Calculated properties

With PBEsol ΔSCF on r²SCAN+rVV10 geometries, we obtain for a surface Zr atom (bonded to 6 O, and to O of the adsorbate; 1.3 Å below the adsorbate-free surface's top heavy atom) beside intact adsorbed H2O on bare monoclinic-phase ZrO2 (-111) substrate (adsorbed at an areal density of 0.75/nm²) (remark: its lab check passed, but had no case like this; at best metastable, as a reacted form is lower; less sure for a transition metal in a compound) a ΔEB(Zr 3d5/2) relative to the substrate line of 0.07 eV.